{"compound": "trigonal Fr2BiF6", "space_group": "No. 164", "method": "PET-MAD-S 1.6 (machine-learned potential)", "formation energy [eV per atom]": -2.80}
{"compound": "monoclinic Ga3B5In4P8As4", "space_group": "No. 5", "method": "DFT-PBEsol", "formation energy [eV per atom]": -0.05}
{"compound": "monoclinic Mo2SSe2Te", "space_group": "No. 8", "system": "2D form, layer count 1", "method": "PET-OMat-S+D3(BJ) (machine-learned potential)", "formation energy [eV per atom]": -0.55}
{"compound": "rhombohedral YPt2Pd3", "space_group": "No. 166", "method": "PET-OMAD-S (machine-learned potential)", "formation energy [eV per atom]": -0.60}
{"compound": "orthorhombic RhSb", "space_group": "No. 62", "method": "DFT-PBEsol", "formation energy [eV per atom]": -0.50}
{"compound": "monoclinic CsIBr", "space_group": "No. 8", "method": "PET-OMAD-S (machine-learned potential)", "formation energy [eV per atom]": -1.31}
{"compound": "cubic TiMo2Al", "space_group": "No. 216", "method": "PET-OMat-S (machine-learned potential)", "formation energy [eV per atom]": -0.19}
{"compound": "wolframite-type ScNbO4", "space_group": "No. 13", "method": "DFT-r2SCAN", "formation energy [eV per atom]": -3.37}
{"compound": "hexagonal ZrCo6Si6", "space_group": "No. 191", "method": "MACE-MPA-0 (machine-learned potential)", "formation energy [eV per atom]": -0.58}
{"compound": "orthorhombic B3AlNAs3", "space_group": "No. 38", "method": "DFT-r2SCAN", "formation energy [eV per atom]": -0.23}
{"compound": "Zr4IrRhCo2", "space_group": "Amm2", "method": "DFT-r2SCAN", "formation energy [eV per atom]": -0.56}
{"compound": "wurtzite-derived Mg2SbN3", "space_group": "Cmc21", "method": "SevenNet-0 (machine-learned potential)", "formation energy [eV per atom]": -0.42}
{"compound": "monoclinic NbW4S8Se2", "space_group": "No. 8", "system": "2D form, layer count 1", "method": "DFT-HSE06", "remark": "doubtful: it includes the strain energy of another functional's geometry", "formation energy [eV per atom]": -0.89}
{"compound": "trigonal Pd2NiTe6", "space_group": "No. 162", "method": "DFT-HSE06", "remark": "doubtful: it includes the strain energy of another functional's geometry", "formation energy [eV per atom]": -0.36}
{"compound": "RuCo8", "space_group": "I4/mmm", "method": "DFT-r2SCAN", "remark": "doubtful: it includes the strain energy of another functional's geometry", "formation energy [eV per atom]": 0.06}
{"compound": "monoclinic Sr2BiSbO2Te3", "space_group": "No. 8", "method": "DFT-PBEsol", "formation energy [eV per atom]": -1.40}